DFT results

| compound | space group | case | theory | remark | result | experiment |
|---|---|---|---|---|---|---|
| Ni₂CoFe | Pmm2, orthorhombic | biaxial ε_∥ = +2.4%, (010) plane | PBEsol | - | longest center-to-vertex distance in the Co coordination polyhedron 2.528 Å; strain component in the direction normal to (010) -2.728 % | - |
| BaRh2Ge2 | I4/mmm | - | PBEsol | - | ρλ product along [001] 20.90 10⁻¹⁶ Ω m² | - |
| ZrS2 | - | sheet, -1.5% uniaxial strain along a shortest lattice vector | PBE0@PBE | - | theoretical minimum direct band gap 3.402 eV | - |
| Pb2TiTaO6 | Fm-3m | at 4 GPa | r2SCAN | - | mean density of states in a window of roughly ±0.2 eV centred on E_F 0.272 states/eV per atom | - |
| AlCNi₃ | Pm3̄m, cubic | biaxial ε_∥ = -1.5%, (001) plane | LDA | - | atomic volume 9.9 A^3/atom | - |
| Mo₂S₃Se | C2/m, monoclinic | biaxial ε_∥ = +1.6%, (100) plane | PBE+D3(BJ) | - | longest center-to-vertex distance in the S coordination polyhedron 2.416 Å; strain component in the direction normal to (100) -0.578 % | - |
| PdPtSi2 | Pmn21 | - | PBE | doubtful: it includes the strain energy of another functional's geometry | formation enthalpy -0.58 eV atom⁻¹ | - |
| Sc₂LiNaSe₄ | P4/mmm, tetragonal | - | PBE | - | elastic modulus C44 30.03 GPa | - |
| cubic double perovskite AgBa₂O₆I | - | - | PBEsol | - | cell parameter a 8.418 Å; ρ 6.742 g/cc; average nearest-neighbor distance 2.166 Å | - |
| tetragonal Ruddlesden-Popper Hf₂Sr₃O₇ | - | at 3 GPa | r2SCAN | - | cell parameter a 4.070 Å; cell length c 20.76 Å; ρ 7.069 g/cc; average nearest-neighbor distance 2.170 Å; minimum distance from Hf to its nearest neighbors 2.035 Å; longest center-to-vertex distance in the Hf coordination polyhedron 2.064 Å | - |
| Ag₂Ca₂CTe | P6̄m2, hexagonal | - | PET-OMat-S (machine-learned potential) | without LO-TO splitting | highest phonon wavenumber at q = 0 (without LO–TO splitting) 226 cm⁻¹ | - |
| TaZrSi₂ | Pm, monoclinic | - | MACE-MPA-0 (machine-learned potential) | - | atomic volume 16.4 A^3/atom | - |
| Ce2HfO6 | P-3m1 | - | PET-OMat-S (machine-learned potential) | - | atomic volume 12.7 A^3/atom | - |
| Ru₂CsO₆ | Fd3̄m, cubic | - | PBEsol | - | theoretical E_g 0.00 eV | - |
| sillimanite (Al₂SiO₅) | Pnma, orthorhombic | biaxial ε_∥ = +1.6%, (100) plane | r2SCAN | - | cell parameter a 7.547 Å; unit-cell parameter b 5.860 Å; cell length c 7.617 Å; ρ 3.195 g/cc; average nearest-neighbor distance 1.685 Å; minimum distance from Al to its nearest neighbors 1.715 Å | Al2SiO5 (sillimanite, Pnma): a = 7.49 Å (approximate, on the paper's own axes); unstrained Al2SiO5 (sillimanite, Pnma): density 3.24 g/cm³ |
| C | - | 2D sheet, biaxially strained in plane by +2.4% | LCBOP (force field) | - | lowest ω_opt(Γ) (< 0 if imaginary) 831.1 cm⁻¹ | - |
| SnSi₁₁ | R3, rhombohedral | biaxial ε_∥ = +4.5%, (0001) plane | LDA | - | strain energy per atom 51.42 meV per atom; average in-plane stress (tensile positive) 8.161 GPa | - |
| WS₂ | - | 2D sheet | MS2 | - | workfunction 5.84 eV | - |
| NbLuO₄ | P2₁, monoclinic | - | HSE06 | - | theoretical minimum direct band gap 4.277 eV | - |
| Na2TiMoO6 | P4/mmm | - | MACE-MPA-0 (machine-learned potential) | - | atomic volume 12.0 A^3/atom | - |
| Ti₂CaSrO₆ | Fm3̄m, cubic | - | SevenNet-0 (machine-learned potential) | - | formation enthalpy -3.15 eV atom⁻¹ | - |
| GeBiSbTe₄ | R3m, rhombohedral | biaxial ε_∥ = -2%, (0001) plane | LDA | doubtful | mean density of states in a window of roughly ±0.2 eV centred on E_F 0.272 states/eV per atom | - |
| GaIn₂P₃ | Imm2, orthorhombic | - | HSE06@PBE | - | theoretical minimum direct band gap 1.610 eV | - |
| rutile MgF₂ | P4₂/mnm, tetragonal | under biaxial strain of +3% in the (001) plane, other dimensions fixed | PBE | - | static k value 6.0 | unstrained MgF2 (P42/mnm): static permittivity 5 (bulk value) |